Simulation summary

| crystal | space group | method | direct absorption edge (α = 1 μm⁻¹) [eV] | calculated absorption onset relative to the band gap [eV] | direct absorption edge (α = 10 μm⁻¹) [eV] | direct absorption coefficient at 589 nm [per μm] | ideal solar cell efficiency for a 0.5 μm thick absorber with direct absorption only [%] |
|---|---|---|---|---|---|---|---|
| monoclinic HgNF | P2_1/c, #14 | r²SCAN+rVV10 shifted to the HSE06 gap | 3.49 | 0.52 | 3.51 | 0.00 | 1.1 |
| YF3 | Cmcm | r²SCAN shifted to the HSE06 gap | 10.35 | 0.49 | 10.69 | 0.00 | 0.0 |
| monoclinic ZnNiF5 | C2/c, #15 | r²SCAN+U shifted to the HSE06 gap | 3.31 | 0.19 | 3.52 | 0.00 | 2.1 |
| Na3GaSe3 | P21/c | r²SCAN+rVV10 shifted to the HSE06 gap | 3.31 | 0.07 | 3.78 | 0.00 | 2.2 |
| monoclinic Na3CeAc2S6 | C2/m, #12 | r²SCAN+rVV10 shifted to the HSE06 gap | 3.17 | 0.05 | 5.46 | 0.00 | 1.6 |
| orthorhombic FrScF4 | Cmcm, #63 | r²SCAN shifted to the HSE06 gap with spin–orbit coupling | 8.66 | 0.62 | 8.88 | 0.00 | 0.0 |
| C2H10ClN2O2P | P21 | r²SCAN+rVV10 shifted to the HSE06 gap | 6.91 | 0.01 | 7.36 | 0.00 | 0.0 |
| orthorhombic Na2CrO4 | Cmcm, #63 | r²SCAN shifted to the HSE06 gap | 4.28 | 0.00 | 4.48 | 0.00 | 0.0 |
| Na2CeCrF8 | P-1 | r²SCAN+U shifted to the HSE06 gap | 3.56 | 0.03 | 8.42 | 0.00 | 0.5 |
| triclinic C8H14N4O | P-1, #2 | r²SCAN+rVV10 shifted to the HSE06 gap | 4.18 | 0.06 | 4.30 | 0.00 | 0.0 |
| orthorhombic NbO2F | P2_12_12_1, #19 | r²SCAN shifted to the HSE06 gap | 4.47 | 0.10 | 4.52 | 0.00 | 0.0 |
| Ba2V3O8(OH) | P21/m | r²SCAN+U shifted to the HSE06 gap | 3.97 | 0.83 | 4.37 | 0.00 | 0.3 |
| monoclinic AgVTeO5 | P2_1/c, #14 | r²SCAN shifted to the HSE06 gap | 3.98 | 0.15 | 4.15 | 0.00 | 0.0 |
| Cs3Y3HfS8 | R-3m | r²SCAN+rVV10 shifted to the HSE06 gap | 3.45 | 0.65 | 3.75 | 0.00 | 1.7 |
| monoclinic Rb3Ge2Br7 | P2_1/c, #14 | r²SCAN+rVV10 shifted to the HSE06 gap | 3.73 | 0.11 | 4.05 | 0.00 | 0.5 |
| Mn2GaO4 | P4122 | r²SCAN+U shifted to the HSE06 gap | 2.88 | 0.05 | 3.58 | 0.00 | 5.9 |
| rhombohedral Ac3BiSn4O14 | R-3m, #166 | r²SCAN shifted to the HSE06 gap | 4.70 | 0.59 | 5.02 | 0.00 | 0.0 |
| Cs2Hf(BO3)2 | R-3m | r²SCAN+rVV10 shifted to the HSE06 gap | 6.62 | 0.91 | 7.35 | 0.00 | 0.0 |
| orthorhombic Rb2PdBrCl3 | Amm2, #38 | r²SCAN+rVV10 shifted to the HSE06 gap | 4.11 | 1.19 | 4.29 | 0.00 | 0.6 |
| monoclinic C2H8CaN8O6 | C2/c, #15 | r²SCAN+rVV10 shifted to the HSE06 gap | 4.67 | 0.09 | 4.67 | 0.00 | 0.0 |
| triclinic C7H7NO3 | P-1, #2 | r²SCAN+rVV10 shifted to the HSE06 gap | 3.23 | 0.17 | 3.33 | 0.00 | 2.5 |
| Tl2Sr3Br8 | C2/m | r²SCAN+rVV10 shifted to the HSE06 gap | 5.08 | 0.22 | 5.39 | 0.00 | 0.0 |
| triclinic LiMnV(PO4)2F2 | P1, #1 | r²SCAN+U shifted to the HSE06 gap | 3.22 | 0.15 | 4.17 | 0.00 | 2.1 |
| monoclinic CsSrZnCl5 | C2/c, #15 | r²SCAN+rVV10 shifted to the HSE06 gap | 6.24 | 0.05 | 6.90 | 0.00 | 0.0 |